Simulation summary

Li4TeO5 in P-1 was studied in r²SCAN, where its volumetric mass density equals 4.29 g/cm^3, its energy relative to competing phases equals -45 meV/atom and its E_coh per atom equals 4.19 eV/atom.
Within r²SCAN+U, La18Ni12O41 in Cm is found to have a volumetric mass density of 6.98 g/cm^3 and an energy relative to competing phases of 17 meV/atom.
Mg2 P2 Zn1 in P3m1 was studied in r²SCAN, where its volumetric mass density equals 3.21 g/cm^3, its energy relative to competing phases equals 14 meV/atom and its E_coh per atom equals 2.98 eV/atom.
When CoP3 (Im-3) is measured, the density is 4.41 g/cm³ (skutterudite, 298 K, X-ray density). skutterudite cobalt triphosphide was studied in r²SCAN+rVV10, where its volumetric mass density equals 4.46 g/cm^3, its E_coh per atom equals 4.43 eV/atom and its DOS at the Fermi level equals 0.014 per eV per atom.
Within r²SCAN+rVV10, Ba4Sr3Zn in P4/mmm is found to have a volumetric mass density of 3.44 g/cm^3, an energy relative to competing phases of 9 meV/atom, an E_coh per atom of 2.11 eV/atom and a DOS at the Fermi level of 0.71 per eV per atom.
Li7NbO6 in P1 was studied in r²SCAN+rVV10, where its volumetric mass density equals 3.18 g/cm^3, its energy relative to competing phases equals 20 meV/atom and its E_coh per atom equals 4.87 eV/atom.
Within r²SCAN, Cd1 Pt6 Sc5 in Immm is found to have a volumetric mass density of 11.85 g/cm^3, an energy relative to competing phases of -1 meV/atom, an E_coh per atom of 5.80 eV/atom and a DOS at the Fermi level of 0.47 per eV per atom.
Within HSE06, Cu4 O32 Sb1 W8 Y3 in C2 (without spin polarization) is found to have a volumetric mass density of 7.29 g/cm^3.
Within r²SCAN+rVV10, Cd3Pd(H2PO3)8·4H2O in P1 is found to have a volumetric mass density of 3.02 g/cm^3, an energy relative to competing phases of 71 meV/atom and an E_coh per atom of 4.11 eV/atom.
Within r²SCAN+U, Ca16 Cr15 Mo1 O48 in P-1 is found to have a volumetric mass density of 4.47 g/cm^3 and an energy relative to competing phases of 40 meV/atom.
Cu5 Ge2 S7 in C2 was studied in HSE06, where its volumetric mass density equals 4.42 g/cm^3.
Within PBEsol, Co1 Mo4 Ta5 in P4/mmm is found to have a volumetric mass density of 14.11 g/cm^3, an energy relative to competing phases of 41 meV/atom and a DOS at the Fermi level of 0.63 per eV per atom.
Within r²SCAN, Cr1 O16 Zr7 in P1 is found to have a volumetric mass density of 5.65 g/cm^3, an energy relative to competing phases of 49 meV/atom and an E_coh per atom of 7.20 eV/atom.
GaSn2Sb in I-42d was studied in r²SCAN+rVV10, where its volumetric mass density equals 5.59 g/cm^3, its energy relative to competing phases equals 82 meV/atom, its E_coh per atom equals 3.21 eV/atom and its DOS at the Fermi level equals 0.01 per eV per atom.
In the lab, ZnMoO4 (P-1) shows a density of 4.34 g/cm³. Within r²SCAN+U, wolframite-type zinc molybdate is found to have a volumetric mass density of 5.72 g/cm^3 and an energy relative to competing phases of -29 meV/atom.
C1 Ce2 Cl1 N3 in Cmmm was studied in r²SCAN, where its volumetric mass density equals 5.01 g/cm^3, its energy relative to competing phases equals -10 meV/atom and its E_coh per atom equals 6.01 eV/atom.
Within r²SCAN+rVV10, scandium dioxide (ScO2) in C2/m is found to have a volumetric mass density of 4.07 g/cm^3, an energy relative to competing phases of 60 meV/atom and an E_coh per atom of 6.50 eV/atom.
Within r²SCAN, SrScPt in P4/nmm is found to have a volumetric mass density of 6.69 g/cm^3, an energy relative to competing phases of 5 meV/atom, an E_coh per atom of 4.73 eV/atom and a DOS at the Fermi level of 0.98 per eV per atom.
cubic perovskite BaPaO3 was studied in r²SCAN, where its volumetric mass density equals 7.64 g/cm^3, its energy relative to competing phases equals 57 meV/atom and its E_coh per atom equals 6.84 eV/atom.
Within r²SCAN+D4, Hg2 O4 Si1 in Fddd is found to have a volumetric mass density of 8.36 g/cm^3 and an energy relative to competing phases of 11 meV/atom.
Within r²SCAN, Cs2Li3GaO4 in Ibam is found to have a volumetric mass density of 4.68 g/cm^3, an energy relative to competing phases of -26 meV/atom and an E_coh per atom of 3.93 eV/atom.
Ba2MgGe2O7 in P-421m was studied in r²SCAN, where its volumetric mass density equals 4.71 g/cm^3, its energy relative to competing phases equals -16 meV/atom and its E_coh per atom equals 5.36 eV/atom.
Within r²SCAN, Ta4FeGa in P4/mcc is found to have a volumetric mass density of 14.35 g/cm^3, an energy relative to competing phases of 25 meV/atom, an E_coh per atom of 6.72 eV/atom and a DOS at the Fermi level of 0.63 per eV per atom.
Within PBEsol, Al5 Cu1 W2 in P-4m2 is found to have a volumetric mass density of 8.20 g/cm^3, an energy relative to competing phases of 10 meV/atom and a DOS at the Fermi level of 0.10 per eV per atom.
Within r²SCAN, Mn1 Pt6 Sc1 in Fm-3m is found to have a volumetric mass density of 17.12 g/cm^3, an energy relative to competing phases of 25 meV/atom, an E_coh per atom of 5.94 eV/atom and a DOS at the Fermi level of 0.97 per eV per atom.
Within r²SCAN, Al1 Cu1 Mg2 in Cmcm is found to have a volumetric mass density of 3.35 g/cm^3, an energy relative to competing phases of 58 meV/atom, an E_coh per atom of 2.83 eV/atom and a DOS at the Fermi level of 0.26 per eV per atom.
In2 S1 Se2 in I4_1md was studied in r²SCAN, where its volumetric mass density equals 4.09 g/cm^3, its energy relative to competing phases equals 53 meV/atom and its E_coh per atom equals 3.23 eV/atom.
As measured, BiNbO4 (phase not stated) has a density of 7.297 g/cm³ (from XRD lattice parameters). bismuth niobate (BiNbO4) in I4_1/a was studied in r²SCAN+rVV10, where its volumetric mass density equals 7.66 g/cm^3 and its E_coh per atom equals 5.79 eV/atom.
Within r²SCAN, pyrochlore samarium dititanate is found to have a volumetric mass density of 6.31 g/cm^3 and an energy relative to competing phases of 27 meV/atom.
Br12 Ni1 Sc7 in R-3 was studied in r²SCAN+rVV10, where its volumetric mass density equals 4.28 g/cm^3, its energy relative to competing phases equals -6 meV/atom and its E_coh per atom equals 4.31 eV/atom.
Within r²SCAN, Cu1 Li3 O2 in Ibam is found to have a volumetric mass density of 3.52 g/cm^3, an energy relative to competing phases of 20 meV/atom and an E_coh per atom of 4.00 eV/atom.
Al2 Fe3 W1 in Cmmm was studied in r²SCAN, where its volumetric mass density equals 9.26 g/cm^3, its energy relative to competing phases equals 108 meV/atom, its E_coh per atom equals 4.95 eV/atom and its DOS at the Fermi level equals 0.09 per eV per atom.